At the rev-vdW-DF2 level, an ordered monolayer of the silanetriol C10H7F17O3Si (O-H* + R-Si(OH)3 → O-Si(OH)2R* + H2O, R = 1H,1H,2H,2H-perfluorodecyl) on hydroxylated wurtzite ZnO(0001), with 5.6 bridging OH per nm² (packing density 3.7 molecules/nm², 2 per supercell) (remark: the polar slab has an unscreened field; the silanes aren't cross-linked; protons moved, so the layer isn't quite the equation's product; includes a rearrangement of the surface) shows a number of gauche torsions along the tails, Ng of 0 per cell, a mean molecule–substrate bond count of 2.5 per molecule, a mean bond length between adsorbate Si and surface O of 1.63 Å and a mean bond length between adsorbate O and surface Zn of 2.05 Å.
According to rev-vdW-DF2, an ordered monolayer of the alkyne C10H18 (C-H* + R-C≡CH → C-CH=CHR*, R = octyl) on diamond(111), with one H on each top C atom (3.65 molecules per nm², 1 per cell) has a number of gauche torsions along the tails, Ng of 0 per cell, a mean molecule–substrate bond count of 1 per molecule and a bond length from the molecule's C to the surface's C of 1.53 Å.